Simulation summary

formula & symmetry & case & functional & defect formation energy [eV] \\
\hline
Cs$_3$CdBr$_5$ & No. 140 & point defect V$_{\mathrm{Cs}}^{0}$ (10-fold site), relative to the pure elements, supercell of 36 atoms & DFT (r2SCAN) & 5.3 \\